DFT (LDA) predicts that HfZr3S8 (R-3m) has an energy of formation of -1.80 eV per atom.
DFT (PBEsol) gives Cs2ScCoBr6 (P-3m1) a net moment of 0.20 μB per atom.
DSH gives La-site Lu in lanthanum yttrium oxide (Imma) (1 in 6) a computed widest gap near the Fermi level of 5.838 eV and a computed gap between filled and empty levels of 5.838 eV.
DFT (LDA) predicts that Ge-site Ga (next to 3 Ir and 6 Mg) in MgIrGe (P-62m) (1 in 9) (remark: doubtful: it includes the strain energy of another functional's geometry) has a substitution energy of 0.12 eV.
MACE-MPA-0 (machine-learned potential) gives Ti3Al7 (C2/m) a volume of 15.7 Å³ per atom.
BEEF-vdW predicts that a neutral O vacancy defect (next to 1 Al and 1 Ti) in Sr3Ti2AlO9 (P-3m1) (45-atom cell) has a density of states within about 0.4 eV of the Fermi level of 0.275 states/eV per atom.
PET-OMAD-S (machine-learned potential) predicts that a neutral Ge vacancy defect in Sn2GeSi (I-42d) (32-atom cell, from the pure elements) has a defect formation energy of 1.62 eV.
DFT (LDA) predicts that a neutral O vacancy defect (2-fold site) in clinopyroxene NaInGe2O6 (40-atom cell, from the pure elements) (remark: doubtful: it includes the strain energy of another functional's geometry) has a defect formation energy of 4.14 eV.